crystal & space group & case & functional & result \\
\hline
LaYAl$_2$O$_6$ & I-42m, tetragonal & under an applied pressure of 8 GPa & r2SCAN & computed band gap 4.24 eV \\
Ru$_2$PtNiGe$_4$ & Pm, monoclinic & ε_[100] = -1%, uniaxial & PBEsol & lattice constant a 5.675 Å; lattice constant b 3.224 Å; lattice constant c 12.78 Å; density 10.60 g/cm³; mean distance to the nearest neighbour 2.427 Å; shortest distance from Pt to its first shell of neighbours 2.463 Å \\